DFT results

compound & space group & theory & remark & effective mass of electrons [mₑ] \\
\hline
TlTaF$_6$ & R$\bar{3}$, No. 148 & TM & doubtful & 3.16 \\
ordered HgAs$_{0.25}$P$_{1.75}$ & P1, No. 1 & HISS & doubtful & 0.28 \\
InGeSbS & P3m1, No. 156 & HSE06+D3(BJ) & doubtful: the cell may not be fully relaxed & 0.12 \\
InAlO3 & R32 & DFT-LDA & - & 0.27 \\
Gd$_3$MoO$_6$ & R$\bar{3}$, No. 148 & DFT (PBEsol) & doubtful & 1.30 \\
BeZn$_5$S$_4$Te$_2$ & Cm, No. 8 & DFT (PBEsol) & - & 0.17 \\
LaSc$_3$InN$_5$ & Imm2, No. 44 & r2SCAN meta-GGA & - & 0.49 \\
ordered Hg$_{0.2}$Zn$_{0.8}$Te & Imm2, No. 44 & DFT (PBEsol) & - & 0.06 \\